Task: estimate the r2SCAN+U result for La3VO6 (#36).
Answer: avg. on-site spring constant k of La 192 N/m, avg. on-site spring constant k of V 323 N/m and avg. on-site spring constant k of O 134 N/m

Task: estimate the r2SCAN meta-GGA result for Cu2AuPS4 (#121).
Answer: ordinary index of refraction n_o (E ⊥ c) 3.165 and n_c 3.017